pristine W(110), reaction [C4H3N]H* + MoCl5 → [C4H3N]MoCl4* + HCl at a full inhibitor layer of pyrrole (bound by pyrrole → C4H4N* + ½ H2; 4.7 per nm²), 1.48 nm² cell, gas at 10 Pa by transition-state theory on optB88-vdW//r2SCAN+rVV10 (remark: not checked against measurements; each molecule is taken to wait as the bound ion; from a constrained structure, not a true saddle; the adsorbed precursor is ionized, so this holds only at about one per cell; with estimated vibrations) => activation energy for reaction out of the adsorbed state from the Arrhenius equation at 400 °C 1.31 eV, log10 of the rate constant from the adsorbed state in s⁻¹ at 400 °C 1.6
4H-SiC (P63mc) with Bi on 2.08% of the C sites (1.0×10²¹ cm⁻³), periodic array of neutral dopants, site beside 4 Si (hexagonal), at the undoped r2SCAN lattice, site symmetry 3m, no spin-orbit coupling by HSE06 on r2SCAN geometries (remark: not checked against measurements; another form is close in energy, and other methods may prefer it; the valence band edge is ill-defined) => calculated mean in-gap impurity-band position ⟨E_IB⟩ − E_VBM 0.21 eV, calculated energy of the in-gap impurity band bottom with respect to the valence band edge 0.09 eV, calculated E_max(in-gap impurity band) − E_v 0.41 eV, degree of filling of the impurity band in the forbidden gap 100 %, Bi contribution to the impurity band in the band gap 28 %, contribution of the atoms neighboring Bi to the in-gap impurity band 14 %
amorphous phase of In-Ga-Zn-O with 4:1:1 cation stoichiometry, O atom (bonded to 2 In and 1 Ga; 2.90 Å from the defect) at an O vacancy (charge +2; the missing O was bonded to 3 In and 1 Ga; nearest metals In at 2.2 Å, In at 2.4 Å, Ga at 2.6 Å, In at 2.8 Å and In at 3.8 Å) by HSE06 on r2SCAN geometries (remark: such values missed their lab check; a learned potential made the glass) => C_Q(¹⁷O) 4.14 MHz
amorphous-phase InGaZnO4, Zn atom (bonded to 4 O; 3.66 Å from the defect) at an O vacancy (charge 0; the missing O was bonded to 3 In and 1 Ga; nearest metals In at 1.5 Å, In at 2.1 Å, Ga at 2.5 Å, In at 2.8 Å and Ga at 3.5 Å) by LAK on r2SCAN geometries (remark: such values missed their lab check; a learned potential made the glass) => C_Q (e²qQ/h) of ⁶⁷Zn 17.9 MHz
aluminum nitride AlN, point defect Hg_Al, net spin 1 μB at charge 0 and 0 μB at charge -1 by r2SCAN (remark: from an extrapolated curve; such barriers missed their lab check, and real ones can be far lower) => classical h⁺ capture barrier (CCD curve crossing, q_initial = -1) 0.09 eV
the reaction C2H2* → 2 CH* on Al-terminated γ-TiAl(110) by r2SCAN+rVV10//rev-vdW-DF2 (remark: not checked against measurements; the slab's lower magnetic state isn't used) => energy change of the surface reaction, each species adsorbed on its own -0.55 eV
Pca21 Y:ZrO2 (6.25% Y on the cation sublattice, 1.56% compensating V_O on the O sublattice, dopants filling adjacent (001) cation planes in sequence), stress-free, Zr30Y2O63 cell, uniform polarization reversal with the polar and spacer layers swapping roles by r2SCAN+rVV10 (remark: this method missed its lab check; real films switch at far lower fields) => ideal coercive field from the steepest point of the switching energy profile, forward 6.3 MV/cm, intrinsic coercive field from the maximum slope of the switching path, backward 5.7 MV/cm
monoclinic HfO2, Li_i-Al_Hf, in its lowest form at each charge by HSE06 (remark: not checked against measurements) => Ω_rel for q = +1 with E_F at the valence-band maximum -1.2 Å^3, Ω_rel for q = +1 with E_F at the conduction-band minimum -1.1 Å^3
gaseous Te(iPr)F, name: fluoro(isopropyl)tellurium by ωB97X-D3(BJ) => r(Te-C) (center to ligand) 2.126 Å, distance between Te and F 1.922 Å, carbon–tellurium–fluorine angle 94 °
CHCHCHCHCH on the Si-terminated C49-TiSi2(021) surface (a < c < b) by r2SCAN+rVV10//rev-vdW-DF2 (remark: the same calculation in rev-vdW-DF2 missed its lab check) => ΔE_f [CH4(g)/H2(g) reference] 5.76 eV
product complex (PC) for the ligand exchange SiH2I2(g) + Al(CH3)3(g) → SiH2ICH3(g) + Al(CH3)2I(g), singlet by ωB97X-D3(BJ) => separation of the aluminum and iodine atoms between which the reaction forms a bond 2.52 Å, Al-I Mayer bond order (bond formed by the reaction) 0.98
SiCl3OC(CH3)(CHC(CH3)(O))* → acac* + SiCl3* on the Ru/Si-terminated (110) surface of CsCl-type RuSi, acac: acetylacetonate by harmonic transition-state theory on r2SCAN+rVV10//rev-vdW-DF2 (remark: the same calculation in rev-vdW-DF2 missed its lab check on barriers; a lower, chelated state may have been missed; DFT didn't follow the whole path) => base-10 logarithm of the forward reaction rate constant in s⁻¹ at 200 °C 5.3, base-10 logarithm of the forward reaction rate constant in s⁻¹ at 300 °C 6.6, base-10 logarithm of the forward reaction rate constant in s⁻¹ at 400 °C 7.5
the reaction TiCpNCl2* + H* → TiCpNCl* + HCl* on N/Ti-terminated TiN(100) by harmonic transition-state theory on r2SCAN+rVV10//rev-vdW-DF2 (remark: the same calculation in rev-vdW-DF2 missed its lab check on barriers; a lower minimum lies just before the saddle; probably too high; only an estimate, as no saddle converged; a reactant or product has no intact minimum) => log10 k_fwd (s⁻¹ per site, unit coverages) at 200 °C -9.4, log10 k_fwd (s⁻¹ per site, unit coverages) at 300 °C -5.0, log10 k_fwd (s⁻¹ per site, unit coverages) at 400 °C -2.0
C2H2* → 2 CH* on Ru(10-15) by r2SCAN+rVV10//rev-vdW-DF2 (remark: not checked against measurements) => energy change of the surface reaction, each species adsorbed on its own -0.45 eV
low quartz (SiO2), V_O-Al_Si, charge 0, spin 1/2, about C1 symmetry, nucleus: O with 2 Si at 1.60 to 1.62 Å, 1.6 Å from the atom with the most spin, the higher in isotropic coupling's size of 2 such by HSE06 (remark: this charge is never the stable one) => isotropic ¹⁷O hyperfine constant A_iso -74.0 MHz, ¹⁷O anisotropic hfi parameter (A∥ − a)/2 -8.49 MHz, ¹⁷O quadrupolar coupling constant C_Q -5.53 MHz, η 0.10, spin-up minus spin-down electron count in the atom's Voronoi cell 0.057 electrons, spin-up minus spin-down s occupation in the atom's PAW sphere 0.008 electrons
polar orthorhombic (Pca21) HfO2 with C on 3.12% of the cation sites, stress-free, one quasi-random Hf31CO64 cell, uniform polarization reversal through the tetragonal structure by r2SCAN+rVV10 (remark: the tetragonal structure is distorted) => average anion displacement relative to the cations 0.548 Å, effective charge per anion over the polarisation reversal path -1.96 e
β-Si3N4(0001) with 6.0 OH and 6.0 NH per nm², reaction O-[C4H12NSi]* + HfCl4 → O-HfCl3* + [C4H12NSi]Cl at a full inhibitor layer of bis(dimethylamino)dimethylsilane (bound by SiMe2(NMe2)2 + H* → SiC4H12N* + C2H7N; 2.0 per nm²), less one molecule per cell,, 1.50 nm² cell, gas at 10 Pa by transition-state theory on optB88-vdW//r2SCAN+rVV10 (remark: not checked against measurements; the slab has a lower form; with estimated vibrations) => log10 of the rate constant from the adsorbed state in s⁻¹ at 250 °C -22.5
bare Cu(111) surface, F atom (bonded to Ge, and to Cu of the surface; F-Ge 1.97 Å, F-surface Cu 2.01 Å; one of 2 alike) of intact adsorbed GeF4, coverage 1.14 per nm² by RPBE ΔSCF on r2SCAN+rVV10 geometries (remark: not checked against measurements; at best metastable, as a reacted form is lower) => F 1s binding energy shift relative to F bonded to Ge in gas-phase GeF4 (work function of the adsorbate-free surface added) -6.08 eV
one Li atom on free-standing monolayer 1H-MoS2 with a 21.8° tilt boundary of pentagons and heptagons, with Mo-Mo bonds by HSE06+rVV10 on r2SCAN+rVV10 geometries (remark: the same calculation in r2SCAN+rVV10 missed its lab check) => E_bind at the most favourable binding site, free-atom reference, positive when bound 3.44 eV, saddle-point energy for permeation relative to the free atom -1.38 eV, ΔE at the most stable site, relative to an adatom on the defect-free sheet -1.51 eV, energy relative to an adatom on the pristine sheet at the transition state for passing through 0.55 eV
gallium arsenide GaAs, point defect Zr_Ga by r2SCAN => Q_Bader(Zr), q = +1 1.78 e, Q_Bader(Zr), q = 0 1.58 e
homogeneous gas-phase protolytic reaction between SiH(CH3)3 and N2H4 producing SiH(CH3)2(NHNH2) and CH4 by transition-state theory with Eckart tunneling on ωB97M-V//ωB97X-D3(BJ) (remark: this method missed its lab check on rates) => common logarithm of the limiting high-pressure reaction probability per collision at 100 °C -31.5, common logarithm of the limiting high-pressure reaction probability per collision at 200 °C -25.9, common logarithm of the limiting high-pressure reaction probability per collision at 300 °C -22.2, common logarithm of the limiting high-pressure reaction probability per collision at 400 °C -19.6
amorphous phase of In-Ga-Zn-O with 2:3:1 cation stoichiometry, Ga atom (neighbours O at 1.86, 1.91, 1.93 and 2.16 Å; nearest metal Ga at 2.96 Å; 1.78 Å from the defect) with the most spin in its sphere at an O vacancy (charge +1; the missing O was bonded to 1 In, 2 Ga and 1 Zn; nearest metals Ga at 1.8 Å, Ga at 2.3 Å, In at 2.3 Å, Zn at 2.8 Å and Ga at 3.4 Å) by r2SCAN (remark: not checked against measurements; a learned potential made the glass; this method's Ga and In couplings were 30 to 70% too small in two measured radicals; the isotropic part lacks core polarization; this form is never the stable one in HSE06) => ⁶⁹Ga Fermi-contact hyperfine constant 1574 MHz, smallest-magnitude principal value of the ⁶⁹Ga hyperfine tensor 1514 MHz, ⁶⁹Ga hyperfine tensor eigenvalue of second-largest magnitude 1515 MHz, principal ⁶⁹Ga hyperfine coupling constant of largest magnitude 1693 MHz
a-Si2N2O (NH2: 1.7 nm⁻², OH: 3.4 nm⁻², NH: 3.4 nm⁻²), reaction O-H* + Ru(tmm)(CO)3 → O-Ru(CO)3(tmm·H)* (Ru(tmm)(CO)3 = tricarbonyl(trimethylenemethane)ruthenium), 1.18 nm² cell by rev-vdW-DF2//r2SCAN+rVV10 (remark: not checked against measurements; its edge-sharing tetrahedra may be unusually reactive; one patch of a glass that a learned potential made; the slab has a lower form) => reaction energy with the products still adsorbed, referenced to the separated reactants -0.37 eV
Cl substituting for Sc at the Σ3 (112)[1-10] symmetric tilt grain boundary in L12 Al3Sc, 0.61 solute atoms per nm² by RPBE (remark: not checked against measurements) => ΔE_seg, most stable site, referenced to the like site in bulk Al3Sc (negative for binding) -1.53 eV